{"formula": "Cu2ZnSiSe4", "sg": "Pmn21", "xc": "r²SCAN", "DOS-weighted average of E − E_VBM over occupied Se 4p states [eV]": -3.99}
{"formula": "Ba2MgSbAs", "sg": "Cmc21", "xc": "HSE", "calculated band gap [eV]": 1.4}
{"formula": "Ag8BSe6", "sg": "Pmn21", "xc": "r²SCAN", "Ag 4d PDOS at EF (states/eV/Ag atom)": 0.27, "B 2p PDOS at EF (states/eV/B atom)": 0.028, "Se 4p PDOS at EF (states/eV/Se atom)": 0.96}
{"formula": "SrAl2Te4", "sg": "P4/nbm", "xc": "r²SCAN", "r²SCAN bandgap excluding SOC [eV]": 1.88}